Calculated properties

At the DFT (PBEsol) level, NaOH in Cmc2$_1$ shows a formation energy of -1.34 eV per atom. When NaOH (α, Cmcm) is measured, the formation enthalpy is -426.6 kJ/mol, or -1.474 eV/atom (298 K).
At the DFT (r2SCAN) level, Na$_2$AuGa in P6$_3$/mmc shows a net magnetic moment of 0.00 μB per atom.